DFT results

We ran RPBE//rev-vdW-DF2 on the dissociation of adsorbed Si2H6 into 2 adsorbed SiH3 on Mo(110) with 2.9 preadsorbed (CH3)3CN per nm² (surface cell area 1.75 nm²) (remark: the path may rise further; any barrier to entering the layer is left out; only an estimate, as no saddle converged) and found that its ETS − E(gas-phase reactant) is 1.06 eV.

When the fluorine-on-oxygen substitutional defect in InGaZnO4 (amorphous, low density, 4.75 g/cm³) (O site, pre-defect bonds 1.86/1.89 Å to Ga and 2.23 Å to In, EF = EC, vs. ½F2 and ½O2) is calculated with HSE06 (remark: a learned potential made the glass; not checked against measurements; one site in one model), the formation energy of the defect in the +1 charge state is -0.64 eV and the formation energy of the defect in the -1 charge state is 0.16 eV.

When solid In(OtBu)3(C2H7N) (C2H7N has SMILES CNC) (molecular crystal, space group P21/c, 4 formula units per primitive cell, hypothetical packing copied from the Ga analogue, an ordered model of a disordered crystal) is calculated with rev-vdW-DF2 (remark: this method missed its lab check on differences between like compounds; the real compound may be bridged, and far less volatile; this functional's sublimation energies depend on the pseudopotentials), the static-lattice sublimation energy is 127.5 kJ mol⁻¹, the sublimation enthalpy at 298 K, estimated as the static lattice energy magnitude minus 2RT is 122.5 kJ mol⁻¹, the negative of the intermolecular lattice energy is 148.2 kJ mol⁻¹ and the conformational energy change from the in-crystal to the relaxed gas-phase geometry is -20.7 kJ mol⁻¹.

When Ta(NH3)Br4* → Ta(NH2)Br4* + H* on the N-terminated ε-TaN(10-11) surface is calculated with RPBE//rev-vdW-DF2 (remark: a reactant or product has no intact minimum), the activation energy from the adsorbed reactant is 1.37 eV.

We ran r2SCAN+rVV10 on TiN(100) slab, initially bare, with H surface coverage of 22.4 atoms per square nanometre (0.71 nm² surface cell) (remark: a rebuilt layer, which a real surface needn't reach) and found that its Q_Bader (mean, before modification) of surface Ti that ends up bonded to 1 added H is 1.80 e, its mean net atomic charge (Bader) after modification, surface Ti with 1 added H neighbors is 1.75 e, its avg. Ti-N back bond length, surface before modification, intact bonds, surface Ti with 1 added H is 2.103 Å and its average length of the unbroken Ti–N back bonds after surface modification, for surface Ti atoms with 1 added H attached is 2.110 Å.

When a Si dangling bond (backed by three C) near the interface of nitrided SiO2 on the polar faces of 4H-SiC (0.7 Å into the 4H-SiC from interface 1, the Si face, (0001), of 4H-SiC against nitrided SiO2, total charge 0, reaction: Si• + HF → Si-F + H) is calculated with HSE06 (remark: one path at one site in one model; the reactants have a lower arrangement; not checked against measurements), the energy of the reaction-path starting point relative to the neutral dangling bond and HF at infinite separation is 0.19 eV.

We ran ωB97X-D3(BJ) on the product complex of the gas-phase protolysis CoCp2 + CH3OH → Co(CH3O)Cp + CpH (doublet state) and found that its Co-C bond length (bond that breaks during the reaction) is 2.11 Å, its Co–C Mayer BO (bond cleaved in the reaction) is 1.07, its H-O bond length (bond that breaks during the reaction) is 4.49 Å, its H–O Mayer BO (bond cleaved in the reaction) is 0.00, its Co–O separation for the bond created by the reaction is 1.80 Å and its MBO(Co–O) for the bond formed during the reaction is 0.91.

We ran DD-PBE0 on HSE06 geometries on Va_C-Mg_Si in 4H-SiC (4H polytype, charge -1, spin 1/2, on the hexagonal site of C and the quasi-cubic site of Si, about Cs symmetry, nucleus: C with 4 Si at 1.87 to 1.90 Å, 4.88 Å from the atom with the most spin, mean of 2 alike) and found that its isotropic ¹³C hyperfine coupling constant is 20.5 MHz, its axial component b of the carbon-13 hyperfine tensor (A∥ = a + 2b) is 2.68 MHz and its net unpaired spin inside the atomic Voronoi polyhedron is 0.030 electrons.

When H atom transfer from adsorbed AlH3Br to the Al-terminated Al3Ti(110) surface, leaving AlH2Br* is calculated with optB88-vdW//rev-vdW-DF2 (remark: this method puts whole depositions too far uphill), the ΔEr (each adsorbed species calculated separately) is -0.10 eV.

When Hf on Al's site in α-Al2O3 (R-3c) (charge +1, no free-carrier scattering, 1e20 defects/cm³, averaged over directions) is calculated with PBEsol (partly with r2SCAN force constants) + T-matrix and Boltzmann transport (remark: the same calculation in r2SCAN missed its lab check on dopants that give free carriers; the defect's scattering is probably a little low; may not be converged in the phonon mesh), the κL at 200 K is 37.7 W/m-K, the κL at 400 K is 19.0 W/m-K and the κL at 600 K is 13.1 W/m-K.

We ran r2SCAN on polar o-Hf0.5Zr0.5O2 with 3.12% of the cations replaced by Ca and 1.56% of the O sites left vacant as compensation ((111) epitaxial film, +1% biaxial strain, alloy modeled by one Zr16Hf15CaO63 SQS) (remark: not checked against measurements) and found that its unit-cell edge length a is 5.290 Å, its cell length b is 5.079 Å and its c-axis lattice constant is 5.113 Å.

We ran rev-vdW-DF2 on the decomposition of MoO2Cl2* to MoO2Cl* + Cl* over silicon-terminated tetragonal MoSi2(112) with preadsorbed oxygen (12.1 atoms/nm²) (surface cell area 1.24 nm²) (remark: this method missed its lab check on clean surfaces' barriers; the surface itself rearranges; the layer rearranges into a higher form than its reference, and a lower one may exist; the layer has a lower arrangement that the search missed; the saddle has no imaginary mode on a rigid slab; may include a further rebuilding of the surface; DFT didn't follow the whole path) and found that its reverse Ea relative to isolated adsorbed products is 2.01 eV.